| compound | case | functional | remark | result |
|---|---|---|---|---|
| CH₃C(CH₂)O* → CH₃C(CH)O* + H* on Ru(0001) | - | RPBE//rev-vdW-DF2 | - | activation energy from the adsorbed reactant 0.22 eV |
| the reaction TiBr4* → TiBr3* + Br* on Si/Ti-terminated C54-TiSi2(131) (axes a < b < c) | - | optB88-vdW//rev-vdW-DF2 | the same calculation in rev-vdW-DF2 missed its lab check; it probably has a faster way to split | activation energy from the adsorbed reactant 0.21 eV; TS energy vs. gas-phase reactant -3.30 eV |
| elementary step cyclo[CCCH(O)CHCHCH]* → cyclo[CCCCH(O)CHCH]* + H* on the Mo(321) surface | - | optB88-vdW//rev-vdW-DF2 | the same calculation in rev-vdW-DF2 missed its lab check | activation energy from the adsorbed reactant 1.07 eV |
| reaction Rh(cyclo[CH2CH2CHCHCH2CHCHCH])(acac)* → Rh(acac)* + cyclo[CH2CH2CHCHCH2CHCHCH]* on Rh(211) | acac: acetylacetonate | optB88-vdW//rev-vdW-DF2 | the same calculation in rev-vdW-DF2 missed its lab check | activation energy from the adsorbed reactant 0.51 eV |
| the reaction AlCpCl* → Al(Cp)* + Cl* on Al-terminated γ-TiAl(110) | - | r²SCAN+rVV10//rev-vdW-DF2 | the same calculation in rev-vdW-DF2 missed its lab check; the slab's lower magnetic state isn't used | activation energy from the adsorbed reactant 0.33 eV |
| reaction Si(CH3)2(N(C(CH3)(NCH3))(CH3))* → Me-amd* + Si(CH3)2* on Ir(111) | Me-amd: N,N'-dimethylacetamidinate | rev-vdW-DF2 | this method missed its lab check | activation energy from the adsorbed reactant 0.30 eV |
| SiClF* → SiF* + Cl* on the Si-terminated (101̄1) surface of hexagonal MoSi₂ | - | optB88-vdW//rev-vdW-DF2 | the same calculation in rev-vdW-DF2 missed its lab check; the surface itself rearranges | activation energy from the adsorbed reactant 0.48 eV |